Simulation summary

According to r²SCAN+rVV10, a surface Al atom (bonded to 4 O, and to N of the adsorbate; 1.7 Å below the adsorbate-free surface's top heavy atom) beside intact adsorbed Mo(NtBu)2(NMe2)2 on amorphous Al2O3 with 7.2 OH per nm² (coverage 0.45 per nm²) (remark: one small patch, and a learned potential made the glass; the surface is metastable, as it has a lower form; at best metastable, as a reacted form is lower; a bond of the surface opens) has an Al-O bond length (min) of 1.82 Å, a length of the longest aluminum–oxygen bond of 1.99 Å and a bond length between surface Al and adsorbate N of 2.03 Å.